Computed values

Within r²SCAN, BiZrO4 [Cmmm, no. 65] is found to have a nearest-neighbour Zr–O distance of 2.11 angstrom and a nearest-neighbour Bi–O distance of 2.21 angstrom.
Within r²SCAN, Hf8RhPd3 [P4/mmm, no. 123] is found to have an avg. Bader charge (Rh) of -1.65 e and an avg. Bader charge (Pd) of -1.50 e.
Within r²SCAN, Pt7InP2 [I4/mmm, no. 139] is found to have a Pt 5d projected DOS at the Fermi level (states/eV per Pt atom) of 0.20, an In 5s projected DOS at the Fermi level (states/eV per In atom) of 0.073, an In 5p projected DOS at the Fermi level (states/eV per In atom) of 0.13 and a P 3p projected DOS at the Fermi level (states/eV per P atom) of 0.20.
Cs3Tl3CuBr8 [C2/m, no. 12] was studied in r²SCAN+rVV10, where its electron effective mass m* equals 47.00 mₑ.